A Ga atom (bonded to 4 O; 3.44 Å from the defect) at interstitial H (charge +1; as a hydroxyl; nearest metals Ga at 2.3 Å, In at 2.5 Å, In at 2.8 Å, In at 3.1 Å and Zn at 3.2 Å) in amorphous InGaZnO4 generated with a cooling rate of 3 K/ps was studied in LAK on r2SCAN geometries (remark: such values missed their lab check; a learned potential made the glass; the sign means little, as η is near 1), where its quadrupole coupling C_Q of ⁷¹Ga equals -22.1 MHz.